Simulation summary

Q: What does DFT-PBEsol give for tribarium tungstate in R-3 (-0.8% biaxial strain parallel to (0001))?
A: The me* is 1.01 m₀.

Task: estimate the DFT-PBE result for yttrium orthoaluminate in Imma.
Answer: me* 0.81 m₀

Task: estimate the DFT-PBEsol result for Li2BaSrBr6 in P4/mmm.
Answer: me* 0.30 m₀

Task: estimate the DFT-PBEsol result for Ge4TiSnO8 in P2/m (remark: doubtful).
Answer: me* 1.23 m₀

Task: estimate the PW91 result for ordered Cd0.25Zn0.75S in P3m1.
Answer: me* 0.16 m₀

Task: estimate the DFT (LDA) result for GaInSc2O6 in R3 (sheared by +1.5% between the [0001] and [11-20] axes).
Answer: me* 0.48 m₀

Task: estimate the DFT (LDA) result for CdPO3 in R3 (-1.2% uniaxial strain along [0001]) (remark: doubtful).
Answer: me* 1.58 m₀

Task: estimate the DFT-PBEsol result for ordered MgS0.5Se0.5 in P4/mmm (+0.75% axial strain in the [110] direction).
Answer: me* 0.31 m₀

Task: estimate the DFT-PBEsol result for Ti2MgSrO6 in I4mm (remark: doubtful).
Answer: me* 0.81 m₀

Q: What does DFT-PBEsol give for Al2Ga3InN6 in Cm?
A: The me* is 0.20 m₀.

Task: estimate the DFT-PBE result for Sn2NiPtZr2 in R3m.
Answer: me* 0.88 m₀

Task: estimate the DFT-PBEsol result for ordered Sn0.5Si0.5O2 in I-4.
Answer: me* 0.60 m₀

Q: What does TASK give for cubic aluminum phosphide?
A: The me* is 0.31 m₀.

Q: What does DFT (r2SCAN) give for lutetium niobate in Cmmm?
A: The me* is 0.89 m₀.

Task: estimate the r2SCAN+D3(BJ) result for ScBaO2I in Cmcm.
Answer: me* 0.63 m₀

Task: estimate the DFT-PBE result for titanium orthosilicate in P2 (remark: doubtful).
Answer: me* 5.71 m₀